First-principles data

At the r²SCAN level, Tm4NiTl (space group F-43m) (remark: 4f moments left out) shows a net moment of 0.00 μB/atom.